Simulation summary

| crystal | method | distance to the closest Ga atom at the energetically most favorable site [Å] | Δz from the clean surface's topmost atom, at the most stable binding site [Å] | QTAIM (Bader) charge at the minimum-energy site [e] | abs(m_s) of the adatom from Hirshfeld partitioning, lowest-energy adsorption site [μ_B] |
|---|---|---|---|---|---|
| isolated O adatom on the bare GaAs(110) surface | r2SCAN+rVV10 | 1.80 | 0.35 | -1.20 | 0.00 |